DFT results

[PBE+D3(BJ)] monoclinic Se4SnZr (space group #10) (remark: doubtful): density of states within about 0.4 eV of the Fermi level = 0.247 states/eV per atom
[PBE] fcc lanthanum metal: density of states within about 0.4 eV of the Fermi level = 1.631 states/eV per atom
[PBE] orthorhombic Ni2PtSi (space group #25) (remark: doubtful: the average over energy may be far from the value at the Fermi level itself, and can even change the other way): density of states within about 0.4 eV of the Fermi level = 0.757 states/eV per atom
[r²SCAN] V2TaNbO8 (space group P-4m2), 1 + 1 superlattice: density of states within about 0.4 eV of the Fermi level = 0.271 states/eV per atom, spin polarisation near the Fermi level = 87.31 %, largest spin moment on one atom = 1.823 μB
[r²SCAN] rhombohedral C2NbTaV (space group #160): density of states within about 0.4 eV of the Fermi level = 0.391 states/eV per atom
[r²SCAN] monoclinic GePdPtSi (space group #6): density of states within about 0.4 eV of the Fermi level = 0.250 states/eV per atom
[PBE] trigonal InSn (space group #156), superlattice, 4/4 stacking: density of states within about 0.4 eV of the Fermi level = 0.522 states/eV per atom
[LDA (VWN)] orthorhombic Ge2NiPt (space group #31): density of states within about 0.4 eV of the Fermi level = 0.345 states/eV per atom
[PBEsol] orthorhombic B2CoFe (space group #31): density of states within about 0.4 eV of the Fermi level = 0.683 states/eV per atom, spin polarisation near the Fermi level = -49.04 %, largest spin moment on one atom = 1.231 μB
[r²SCAN] FeB-type titanium monosilicide: density of states within about 0.4 eV of the Fermi level = 0.372 states/eV per atom
[PBE] trigonal BaP2Pt2Sr (space group #164): density of states within about 0.4 eV of the Fermi level = 0.478 states/eV per atom
[PW91] monoclinic Al2AsBInPSb2 (space group #6), superlattice, 2/2 stacking: density of states within about 0.4 eV of the Fermi level = 0.076 states/eV per atom
[LDA] monoclinic AuCuPd (space group #10), superlattice, 1/1 stacking: density of states within about 0.4 eV of the Fermi level = 0.432 states/eV per atom
[LDA] orthorhombic CPbSiSn (space group #25), superlattice, 1/1 stacking: density of states within about 0.4 eV of the Fermi level = 0.234 states/eV per atom
[PBEsol] tetragonal CoNiSi4 (space group #129), superlattice, 2/2 stacking: density of states within about 0.4 eV of the Fermi level = 0.200 states/eV per atom
[PBEsol] PdPtSi2 (space group P21/m), 1 + 1 superlattice (remark: doubtful: the average over energy may be far from the value at the Fermi level itself, and can even change the other way): density of states within about 0.4 eV of the Fermi level = 0.247 states/eV per atom
[LDA] monoclinic AlS4V (space group #10): density of states within about 0.4 eV of the Fermi level = 0.440 states/eV per atom
[SCAN] L12 Ni3Pt: density of states within about 0.4 eV of the Fermi level = 1.113 states/eV per atom, spin polarisation near the Fermi level = -70.63 %, largest spin moment on one atom = 0.923 μB
[PBEsol] Ta2Nb2C2TeS (space group Pmn21), 2 + 2 superlattice (remark: doubtful: the average over energy may be far from the value at the Fermi level itself, and can even change the other way): density of states within about 0.4 eV of the Fermi level = 0.268 states/eV per atom
[PBE] orthorhombic HfO8TiW2 (space group #47), superlattice, 1/1 stacking: density of states within about 0.4 eV of the Fermi level = 0.609 states/eV per atom
[r²SCAN] rhombohedral Ca3La3Pb2 (space group #166), superlattice, 2/2 stacking: density of states within about 0.4 eV of the Fermi level = 0.764 states/eV per atom
[PBE] Co2NiPtCu4 (space group P4mm), 1 + 1 superlattice: density of states within about 0.4 eV of the Fermi level = 0.840 states/eV per atom, spin polarisation near the Fermi level = -54.58 %, largest spin moment on one atom = 1.705 μB
[PBEsol] rhombohedral H8Hf2SnZr (space group #166), superlattice, 2/2 stacking: density of states within about 0.4 eV of the Fermi level = 0.286 states/eV per atom
[r²SCAN] hexagonal MoRu6W (space group #187): density of states within about 0.4 eV of the Fermi level = 0.934 states/eV per atom
[PBE] cubic Ru2ScTa (space group #225): density of states within about 0.4 eV of the Fermi level = 0.245 states/eV per atom
[SCAN] monoclinic HfMoN4Zr2 (space group #8): density of states within about 0.4 eV of the Fermi level = 0.451 states/eV per atom
[PBE] B2 AuMg: density of states within about 0.4 eV of the Fermi level = 0.282 states/eV per atom
[PBEsol] trigonal Cl2Li2N2NbTa (space group #156), superlattice, 2/2 stacking: density of states within about 0.4 eV of the Fermi level = 0.413 states/eV per atom
[PBE] cubic nickel (Ni) (space group #225): density of states within about 0.4 eV of the Fermi level = 1.578 states/eV per atom, spin polarisation near the Fermi level = -65.33 %, largest spin moment on one atom = 0.606 μB [expt.: ordered moment 0.6 μB (fcc, for Ni, 0 K, neutron diffraction)]
[LDA] InNaO (space group P4/mmm): density of states within about 0.4 eV of the Fermi level = 0.238 states/eV per atom
[PBE] orthorhombic PdPtSr (space group #74), superlattice, 1/1 stacking: density of states within about 0.4 eV of the Fermi level = 0.515 states/eV per atom
[GFN1-xTB (tight binding)] Zr2SSe3 (space group P-3m1) (remark: doubtful: it relaxed to a cell whose proportions differ from the given one's by over 8%): density of states within about 0.4 eV of the Fermi level = 0.609 states/eV per atom